crystal & space group & method & result \\
\hline
MnNiCu2 & P4/mmm & r²SCAN & magnetisation μ_0M 1.17 T; spin polarization ratio at the Fermi level -3 % \\
Ca2Fe2N3 & C2/m & r²SCAN & m*_h,b 1.0 m0; m*_h (8° off [101]) 1.2 m0; m* of holes at 22° from the c-axis 4.3 m0 \\
vanadium tungsten oxide VWO4 & P-1 & r2SCAN+U & elastic stiffness C11 291 GPa; elastic stiffness C12 172 GPa; elastic stiffness C13 182 GPa; elastic stiffness C22 365 GPa; elastic stiffness C23 141 GPa; elastic stiffness C33 345 GPa \\
Y2Cu3Zn intermetallic & Fmmm & r²SCAN & real part of the relative permittivity at 633 nm -14; imaginary part of the dielectric constant at a wavelength of 633 nm 8.2 \\
Ga2S2Te & I41md & r2SCAN+rVV10 & elastic stiffness C11 69.5 GPa; elastic stiffness C12 14.3 GPa; elastic stiffness C13 16.4 GPa; elastic stiffness C33 61.1 GPa; elastic stiffness C44 25.5 GPa; elastic stiffness C66 18.3 GPa \\
CaMgPt2Al2 intermetallic & P-3m1 & r²SCAN & formation energy per atom -0.9 eV atom⁻¹ \\
Y2Ag5Al5 intermetallic & Pmmm & r²SCAN & σ_abs/V for a small spherical nanoparticle in water at λ = 400–700 nm 13 μm²/μm³; σ_abs/V for a small spherical nanoparticle in water at λ = 700–1350 nm 7.2 μm²/μm³ \\
La4GeAsS2 & P2/m & r2SCAN+rVV10 & La 5d projected DOS at the Fermi level (states/eV per La atom) 0.38; La 4f projected DOS at the Fermi level (states/eV per La atom) 0.059; Ge 4s projected DOS at the Fermi level (states/eV per Ge atom) 0.001; Ge 4p projected DOS at the Fermi level (states/eV per Ge atom) 0.15; As 4s projected DOS at the Fermi level (states/eV per As atom) 0.001; As 4p projected DOS at the Fermi level (states/eV per As atom) 0.059 \\
Rb6Au5Cl & C2/m & r²SCAN & mean Bader basin volume V_Bader of Rb 29.9 Å3; mean Bader basin volume V_Bader of Au 53.6 Å3; mean Bader basin volume V_Bader of Cl 42.3 Å3 \\
FeSnWO6 & C2/c & r2SCAN+U & volume per atom 11 Å3/atom \\
potassium mercury manganese bromide KHg2MnBr8 & P-1 & r2SCAN+U+rVV10 & closest Mn–Br contact distance 2.44 Å; closest Hg–Br contact distance 2.61 Å; closest K–Br contact distance 3.24 Å \\
Mn3Co3Si2 & R3m & r²SCAN & average interband ε₂ between 800 and 2500 nm 22 \\
Sc2PdZn16 intermetallic & R3m & r²SCAN & resistivity–mean free path product along the worst axis 21.5 ×10⁻¹⁶ Ω m² \\
Na2GaPuBr6 & R3 & r2SCAN+rVV10 & magnetisation μ_0M 0.18 T \\
Si(SeO3)2 & P21/c & r²SCAN & volume per atom 13 Å3/atom \\
Sc3Bi2Te & C2/m & r2SCAN+rVV10 & unscreened free-electron (Drude) plasma energy 3.53 eV; energy of the lowest-lying plasmon 15.83 eV; total solar absorptance of an opaque surface 58 %; daylight transmission at 10 nm thickness 33 %; hyperbolic spectral bandwidth Δ(ħω) 0.00 eV; average interband ε₂ between 800 and 2500 nm 8.2 \\